Within r2SCAN+U, Mg₂FeSbO₆ (R3, no. 146) is found to have a shear modulus of 97 GPa and a Young's modulus of 246 GPa.
Within DFT (r2SCAN), LaDyTi₂O₅S₂ (I4mm, no. 107) is found to have a shear modulus of 63 GPa and a Young's modulus of 164 GPa.
Ag₂Zn₂Fe(PO₄)₃ (C2/c, no. 15) was studied in r2SCAN+U, where its shear modulus equals 45 GPa and its Young's modulus equals 122 GPa.
ScHfCu₄ (P4/mmm, no. 123) was studied in DFT (PBEsol), where its shear modulus equals 44 GPa and its Young's modulus equals 118 GPa.